Simulation summary

hydroxylated (0001) slab of hexagonal La2O3 (OH coverage: 10.0 nm⁻²), C atom (in C2H5Zn; bonded to 3 H and C) of the adsorbed product of the step O-H* + ZnEt2 → O-ZnEt* + C2H6, adsorption density 0.83 nm⁻² | r²SCAN ΔSCF on r²SCAN+rVV10 geometries (remark: not checked against measurements; one of several forms of this termination; the surface is metastable, as it has a lower form; the product may have lower forms) | initial-state part of the C 1s shift (relative to C bonded to 3 H and C in gaseous ZnEt2): -0.71 eV
fluorinated monoclinic HfO2(001) surface with 7.6 bridging F atoms per nm², C atom (in C5HF6O2; bonded to O and 2 C; one of 2 alike) of reacted hexafluoroacetylacetone (enol) (split into C5HF6O2 (on Hf) and H (on O)), adsorption density 0.95 nm⁻² | r²SCAN ΔSCF on r²SCAN+rVV10 geometries (remark: not checked against measurements; one of several forms of this termination; the surface is metastable, as it has a lower form; other products may be lower) | initial-state part of the C 1s shift (relative to C bonded to O and 2 C in gaseous Hhfac, a mean over 2 such atoms): 0.28 eV